DFT (r2SCAN) predicts that La3RhSi3 (space group C2/m, monoclinic) has a smallest silicon–silicon separation d_min of 2.45 angstrom, a shortest Rh–Si bond length of 2.46 angstrom and a shortest La–Si bond length of 3.10 angstrom.
DFT (r2SCAN) gives Er2Ni2Sn (space group P4/mbm) a smallest nickel–nickel separation d_min of 2.47 angstrom, a shortest Er–Ni bond length of 2.78 angstrom and a shortest Ni–Sn bond length of 2.89 angstrom.
DFT (r2SCAN) gives AgScSe2 (space group Cm, monoclinic) a shortest Ag–Se bond length of 2.66 angstrom and a shortest Sc–Se bond length of 2.68 angstrom.
r2SCAN+rVV10 predicts that C12H16Br2N4NiO4 (space group P21/c) has a shortest H–O bond length of 0.98 angstrom, a shortest N–H bond length of 1.02 angstrom, a shortest H–C bond length of 1.08 angstrom, a shortest C–O bond length of 1.25 angstrom, a shortest N–C bond length of 1.32 angstrom and a shortest N–Ni bond length of 2.01 angstrom.
r2SCAN+U predicts that K2SrNp2O7 (space group I4/mmm) has a shortest Np–O bond length of 1.96 angstrom, a shortest K–O bond length of 2.64 angstrom and a shortest Sr–O bond length of 2.86 angstrom.
r2SCAN+U gives barium cerium niobate (space group C2/m, monoclinic) a shortest Nb–O bond length of 2.00 angstrom, a shortest Ce–O bond length of 2.36 angstrom and a shortest Ba–O bond length of 2.70 angstrom.
DFT (r2SCAN) gives ScHfPdCu (space group F-43m, cubic) a shortest Hf–Pd bond length of 2.83 angstrom, a shortest Sc–Cu bond length of 2.83 angstrom and a shortest Sc–Pd bond length of 2.83 angstrom.
r2SCAN+rVV10 gives Na3AlBr6 (space group Cmc21, orthorhombic) a shortest Al–Br bond length of 2.30 angstrom and a shortest Na–Br bond length of 2.79 angstrom.
DFT (r2SCAN) gives ScCu (space group Pnma) a smallest copper–copper separation d_min of 2.61 angstrom and a shortest Sc–Cu bond length of 2.65 angstrom.
r2SCAN+rVV10 predicts that Rb2RuBr6 (space group Fm-3m) has a shortest Ru–Br bond length of 2.49 angstrom and a shortest Rb–Br bond length of 3.65 angstrom.
r2SCAN+rVV10 predicts that ordered Sr0.5Ca0.5Se (space group P63/mmc, hexagonal) has a shortest Ca–Se bond length of 2.97 angstrom and a shortest Sr–Se bond length of 3.11 angstrom.
DFT (r2SCAN) gives CeScO2Se (space group P4mm) a shortest Sc–O bond length of 2.09 angstrom, a shortest Ce–O bond length of 2.41 angstrom and a shortest Sc–Se bond length of 2.62 angstrom.
DFT (r2SCAN) predicts that Ni14ZnAl (space group Amm2, orthorhombic) has a shortest Ni–Al bond length of 2.46 angstrom, a smallest nickel–nickel separation d_min of 2.46 angstrom and a shortest Ni–Zn bond length of 2.46 angstrom.
DFT (r2SCAN) predicts that Li2Rh2P (space group P4/mbm) has a shortest Rh–P bond length of 2.21 angstrom and a shortest Li–Rh bond length of 2.61 angstrom.
r2SCAN+rVV10 predicts that La2PtSe (space group R-3m) has a shortest La–Pt bond length of 2.96 angstrom and a shortest La–Se bond length of 3.14 angstrom.
r2SCAN+rVV10 gives Tl5UTe4 (space group C2/m, monoclinic) a shortest U–Te bond length of 3.12 angstrom, a shortest Tl–Te bond length of 3.19 angstrom and a smallest thallium–thallium separation d_min of 3.37 angstrom.
r2SCAN+rVV10 predicts that K2CdSeS (space group P21/m, monoclinic) has a shortest Cd–S bond length of 2.44 angstrom, a shortest Cd–Se bond length of 2.72 angstrom and a shortest K–S bond length of 3.07 angstrom.
r2SCAN+U predicts that Ra2UF8 (space group C2/m, monoclinic) has a shortest U–F bond length of 2.18 angstrom, a smallest fluorine–fluorine separation d_min of 2.45 angstrom and a shortest Ra–F bond length of 2.71 angstrom.
DFT (r2SCAN) predicts that WRhPt (space group Imm2) has a shortest Rh–Pt bond length of 2.72 angstrom and a shortest W–Rh bond length of 2.72 angstrom.
r2SCAN+rVV10 gives BaAgInSe3 (space group P21/m) a shortest Ag–Se bond length of 2.65 angstrom, a shortest In–Se bond length of 2.67 angstrom and a shortest Ba–Se bond length of 3.26 angstrom.
DFT (r2SCAN) predicts that Ca2CuP2 (space group C2/m) has a smallest phosphorus–phosphorus separation d_min of 2.25 angstrom, a shortest Cu–P bond length of 2.27 angstrom and a shortest Ca–P bond length of 2.91 angstrom.
DFT (r2SCAN) gives Bi3AmRu4O14 (space group R-3m, rhombohedral) a shortest Ru–O bond length of 1.99 angstrom, a shortest Am–O bond length of 2.21 angstrom and a shortest Bi–O bond length of 2.24 angstrom.
DFT (r2SCAN) gives Na3LiTi2O6 (space group C2/m) a shortest Ti–O bond length of 1.97 angstrom, a shortest Li–O bond length of 2.15 angstrom and a shortest Na–O bond length of 2.25 angstrom.
DFT (r2SCAN) gives Ca3Pd6Al2 (space group Im-3m) a shortest Pd–Al bond length of 2.56 angstrom and a shortest Ca–Pd bond length of 3.04 angstrom.
r2SCAN+rVV10 predicts that SnSbSe (space group R-3m) has a shortest Sn–Se bond length of 2.76 angstrom and a smallest antimony–antimony separation d_min of 2.88 angstrom.
DFT (r2SCAN) gives Ti2Nb4Mo3 (space group P-3m1, trigonal) a shortest Ti–Mo bond length of 2.69 angstrom, a shortest Nb–Mo bond length of 2.74 angstrom and a smallest niobium–niobium separation d_min of 2.74 angstrom.
DFT (r2SCAN) predicts that Sr3Au4Sn2 (space group C2/m, monoclinic) has a shortest Au–Sn bond length of 2.76 angstrom and a shortest Sr–Au bond length of 3.20 angstrom.
DFT (r2SCAN) predicts that Fr2PuF6 (space group P-3m1, trigonal) has a shortest Pu–F bond length of 2.16 angstrom and a shortest Fr–F bond length of 3.14 angstrom.
r2SCAN+rVV10 predicts that Rb2Pd2Hg (space group R-3m, rhombohedral) has a shortest Pd–Hg bond length of 2.72 angstrom and a shortest Rb–Pd bond length of 3.09 angstrom.
r2SCAN+U predicts that NaLiWCl6 (space group P-31c, trigonal) has a shortest W–Cl bond length of 2.40 angstrom, a shortest Li–Cl bond length of 2.56 angstrom and a shortest Na–Cl bond length of 2.81 angstrom.
DFT (r2SCAN) gives Ca5PuN4 (space group C2/m) a shortest Pu–N bond length of 2.37 angstrom and a shortest Ca–N bond length of 2.38 angstrom.
DFT (r2SCAN) predicts that Sc3InO (space group Pmmm, orthorhombic) has a shortest Sc–O bond length of 2.15 angstrom and a shortest Sc–In bond length of 3.13 angstrom.